DFT results

Task: estimate the GGA-PBEsol result for F interstitial at the B20-CoSi(001)/Ru(0001) CSL interface (one solute atom per 0.96 nm², matched at 5:15 surface cells, rotated by 11.6°, Ru strained by 2.5% and -1.4%) (remark: not checked against measurements; an idealized interface, with no sites tried inside the Ru; the interface was relaxed in a higher electronic state).
Answer: interstitial segregation energy from bulk CoSi at the lowest-energy segregation site (negative if exothermic) -2.45 eV